PdPtSi2 in Pmn2_1 | LAK | density of states within about 0.2 eV of the Fermi energy 0.211 states/eV per atom
SnMgN2 in P3m1, in the unit cell of MgGeN2 | PBEsol | mean NN distance 1.954 Å | mean first-shell distance ⟨R⟩ for the Sn site 1.937 Å
InSb3Se2Te4 in Cm | PET-OMat-S+D3(BJ) (machine-learned potential) (remark: without LO-TO splitting) | highest phonon wavenumber at q = 0 (without LO–TO splitting) 175 1/cm
ordered CoNiGe0.5Si1.5 in Pm, ε_biax = +0.8% in the (001) plane | PBEsol | density of states within about 0.2 eV of the Fermi energy 0.383 states/eV per atom
GeSiO4 in Cmmm, -2.4% uniaxial strain along [001] | GW (G0W0 from PBE) | calculated minimum vertical band gap 5.874 eV
Sn3SSeTe in P3m1 | r2SCAN | average volume per atom 28 Å^3/atom
Al2GaP3 in Imm2 | r2SCAN (remark: doubtful) | electron band mass 0.34 m_0
P4S5 in P2_1/m, +3.6% [100]/[010] shear strain | rev-vdW-DF2 (remark: doubtful) | hole conductivity effective mass (directional harmonic mean) 1.760 m_0
PtAsF, 2D form, uniaxial strain of +3% in the sheet plane, transverse to the shortest primitive vector | PBEsol (remark: doubtful) | CBM depth below vacuum 4.2 eV
PdPtSe2S2 in P2_1 | r2SCAN | calculated energy gap 0.3 eV
FePt in R-3m, +3% [0001]/[1-100] shear strain | PBE | density of states within about 0.2 eV of the Fermi energy 0.817 states/eV per atom | mean Fermi velocity ⟨vF⟩ 4.250 10⁵ m/s | spin polarisation near the Fermi level -54.61 % | highest spin moment of any atom 2.933 Bohr magnetons | elastic strain energy 2.658 meV per atom | stress in shear 1.961 GPa [experiment: unstrained FePt (CuAuI type, P4/mmm): ordered moment 2.8 μB (for Fe, 300 K, ordered, moment parallel to c, neutron diffraction)]
NbWSi4 in C2/m | rev-vdW-DF2 | density of states within about 0.2 eV of the Fermi energy 0.261 states/eV per atom
HfSn3Se6S2, sheet | r2SCAN | CBM depth below vacuum 5.8 eV
V2SiN2S2 in P-6m2 | PBE (remark: doubtful) | Voigt–Reuss–Hill shear modulus 119.2 GPa | Hill-averaged Young's modulus 294.3 GPa | C11 354.0 GPa | C12 157.2 GPa | C13 68.14 GPa | C33 369.2 GPa
ordered Si2.25Ge0.75N4 in P1, ε_biax = -0.5% in the (100) plane | GFN1-xTB (tight binding) | average volume per atom 12 Å^3/atom
ReMoB2 in I4_1md | MACE-MPA-0 (machine-learned potential) | average volume per atom 10 Å^3/atom